r2SCAN+rVV10 run on (101) surface of α-cristobalite SiO2 with 4.9 Q³ silanols/nm², band of the Si-O stretch of OH bonded to Si (mixed with the motion of the slab's own bonds; bend of OH bonded to Si; the higher in wavenumber of 2 such; 4 modes per cell) at the reacting site after the step Zn-O-H* + HfCl4 → Zn-O-HfCl3* + HCl (earlier: ZnMe2 binds at O-H and loses Me as CH4, then H2O replaces the grafted group's Me with OH, releasing CH4), supercell cross-section 1.6 nm² (remark: the product may have lower forms) finished: average bond length for the stretching mode = 1.624 Å, Cartesian harmonic force constant k coupling the two atoms along their bond = 27.3 eV/Å², fraction of the band's vibrational character from the assigned motion = 60 %
rev-vdW-DF2 run on (0001) surface of β-Si3N4 bearing 6.0 NH2 and 6.0 NH per square nanometer, band of the symmetric C-H stretch of CH3 bonded to N (mixed with the C-H stretch of CH3 bonded to N; 2 modes per cell) at the reacting site after the step N-H* + Mo(NtBu)2(NMe2)2 → N-Mo(NtBu)2(NMe2)* + HNMe2, supercell cross-section 1.5 nm² (remark: the product may have lower forms) finished: average bond length for the stretching mode = 1.111 Å
r2SCAN+rVV10 run on bare monoclinic HfO2(-111), band of the antisymmetric C-H stretch of CH3 bonded to Si (5 modes per cell) at the reacting site after the step SiMe3Cl → SiMe3* + Cl*, 1.3 nm² cell (remark: the product may have lower forms) finished: average bond length for the stretching mode = 1.094 Å, Cartesian harmonic force constant k coupling the two atoms along their bond = 30.0 eV/Å²
rev-vdW-DF2 run on Mo(110) with no preadsorbed species, band of the symmetric Mo-N stretch of N bonded to two C and two Mo (mixed with the motion of the slab's own bonds; one mode per cell) at the reacting site before the step NMe2* → NMe* + CH3* (earlier: NMe2 is adsorbed alone), supercell cross-section 1.1 nm² finished: average bond length for the stretching mode = 2.205 Å
rev-vdW-DF2 run on a-InGaZnO4 (6.9 OH/nm²), band of the O-H stretch of weakly hydrogen-bonded OH bonded to Ga (one mode per cell) at the reacting site before the step O-H* + HfCl4 → O-HfCl3* + HCl, supercell cross-section 1.2 nm² (remark: one small patch, and a learned potential made the glass) finished: average bond length for the stretching mode = 0.974 Å
rev-vdW-DF2 run on Ge(111) with 100% of its topmost atoms present as Ge–H (one H each), band of the symmetric Hf-N stretch of N bonded to two C and Hf (mixed with the rock of CH3 bonded to N; symmetric N-C stretch of CH3 bonded to N; one mode per cell) at the reacting site after the step Ge-H* + Hf(NMe2)4 → Ge-Hf(NMe2)3* + HNMe2, supercell cross-section 1.2 nm² (remark: the product may have lower forms) finished: average bond length for the stretching mode = 2.018 Å
rev-vdW-DF2 run on otherwise clean Si(001)-2×1, with its top layer of Ge, band of the antisymmetric Ge-Si stretch of SiH bonded to two Ge and Si (mixed with the motion of the slab's own bonds; one mode per cell) at the reacting site after the step SiH2* → SiH* + H* (bridging neighbouring atoms of two dimers in one row (Ge and Ge)), supercell cross-section 2.4 nm² (remark: the product may have lower forms) finished: average bond length for the stretching mode = 2.422 Å
r2SCAN+rVV10 run on hydroxyl-covered (0001) face of alpha-Al2O3 with 15.3 bridged OH groups/nm², band of the O-H stretch of weakly hydrogen-bonded OH bonded to two Al (the higher in wavenumber of 2 such; one mode per cell) at the reacting site before the step O-SiMe3* + ZnEt2 → O-ZnEt* + SiMe3Et (earlier: SiMe3(NMe2) binds at O-H and loses NMe2 as HNMe2), supercell cross-section 1.4 nm² finished: average bond length for the stretching mode = 0.955 Å, Cartesian harmonic force constant k coupling the two atoms along their bond = 51.3 eV/Å², H···C hydrogen bond distance = 2.22 Å